We ran HISS on the (11-20) face of CoNiCu2 in R3m (5.0 Å thick) (remark: doubtful: it includes the strain energy of another functional's geometry) and found that its surface energy σ is 1.52 J m-2. When the (11-20) face of CaHgBr2 in R-3m (4.1 Å thick) is calculated with DFT-LDA, the surface energy σ is 0.26 J m-2. We ran HSE06 hybrid DFT on the (001) face of Y4RhNi in C2/c (5.0 Å thick) (remark: doubtful: it includes the strain energy of another functional's geometry) and found that its surface energy σ is 0.95 J m-2. When the (010) face of double perovskite Sr2LuBiO6 (11.9 Å thick) is calculated with r2SCAN+D4, the surface energy σ is 1.41 J m-2. When the (100) face of AgCu2Al2 in P4/mbm (7.1 Å thick) is calculated with EAM (force field), the surface energy σ is 1.21 J m-2. When the (100) face of BaMg2AuAg in I4mm (8.9 Å thick) is calculated with HSEsol (remark: doubtful: it includes the strain energy of another functional's geometry), the surface energy σ is 0.74 J m-2. We ran r2SCAN+SOC on the (110) surface of Ir4Rh in I4/m (8.5 Å film) (remark: doubtful: it includes the strain energy of another functional's geometry) and found that its surface energy σ is 3.31 J m-2. We ran PET-OMAD-S (machine-learned potential) on the (110) face of AuSn4Sb in C2/c (11.4 Å thick) and found that its surface energy σ is 0.34 J m-2. When the (100) surface of FePdP in P4/nmm (10.8 Å film) is calculated with SevenNet-l3i5 (machine-learned potential), the surface energy σ is 1.53 J m-2. We ran DFT-LDA on the (100) face of Mg3Ir2Cu in Cmmm (8.6 Å thick) (remark: doubtful: it includes the strain energy of another functional's geometry) and found that its surface energy σ is 1.83 J m-2. When the (110) face of TiMoC in I41md (7.5 Å thick) is calculated with PET-OMat-S (machine-learned potential), the surface energy σ is 2.67 J m-2. We ran SCAN on the (110) face of InAlAsSb in Pmn21 (3.7 Å thick) (remark: doubtful: it includes the strain energy of another functional's geometry) and found that its surface energy σ is 0.46 J m-2.